Computed values

[DD-PBE0] fluorine incorporated in place of oxygen in an amorphous InGaZnO4 network quenched at 3 kelvin per picosecond, O site with Ga–O = 1.85 Å and Zn–O = 2.03, 2.07, 2.09 Å before defect formation (remark: a learned potential made the glass; not checked against measurements; one site in one model): O-vacancy filling reaction energy vs. ½F2 (q_empty = 0, q_filled = +1, EF at CBM, favorable below zero) = -4.40 eV, O-vacancy filling reaction energy vs. ½F2 (q_empty = +2, q_filled = +1, EF at CBM, favorable below zero) = -4.79 eV
[DD-PBE0] one F atom replacing one O atom in amorphous In-Ga-Zn oxide (In:Ga:Zn atomic ratio 4:2:3), at an O site with original Ga–O bonds of 1.89 and 1.92 Å and In–O bonds of 2.29 and 2.30 Å (remark: a learned potential made the glass; not checked against measurements; one site in one model): O-vacancy filling reaction energy vs. ½F2 (q_empty = 0, q_filled = +1, EF at CBM, favorable below zero) = -4.54 eV, O-vacancy filling reaction energy vs. ½F2 (q_empty = +2, q_filled = +1, EF at CBM, favorable below zero) = -4.29 eV
[HSE06] N on O's site in amorphous In-Zn oxide (In:Zn = 1:2), at an O site originally bonded to In at 2.11 Å, In at 2.13 Å, In at 2.26 Å, In at 2.32 Å (remark: a learned potential made the glass; not checked against measurements, and a related check on crystals missed; one site in one model): O-vacancy filling reaction energy vs. ½N2 (q_empty = 0, q_filled = -1, EF at CBM, favorable below zero) = 0.78 eV, O-vacancy filling reaction energy vs. ½N2 (q_empty = +2, q_filled = -1, EF at CBM, favorable below zero) = 0.42 eV
[DD-PBE0] N on O's site in amorphous In-Ga-Zn oxide (In:Ga:Zn = 5:1:6), at an O site originally bonded to Ga at 1.84 Å, In at 2.06 Å, In at 2.16 Å (remark: a learned potential made the glass; not checked against measurements, and a related check on crystals missed; one site in one model): O-vacancy filling reaction energy vs. ½N2 (q_empty = 0, q_filled = -1, EF at CBM, favorable below zero) = 1.00 eV, O-vacancy filling reaction energy vs. ½N2 (q_empty = +2, q_filled = -1, EF at CBM, favorable below zero) = -0.37 eV